DFT results

HSE06 run on Ga₅N₂AsSb₂ [Cm] finished: formation enthalpy = -0.1 eV per atom
PBEsol+DMFT run on YRhPb [P4/nmm] finished: calculated energy gap = 0.0 eV
HSEsol+SOC run on Sr₂ZrPbO₆ [R3] finished: calculated energy gap = 3.9 eV
vdW-DF3-opt2 run on Cu₂Ga₂SeSTe₂ [C2] finished: atomic volume = 24 Å3/atom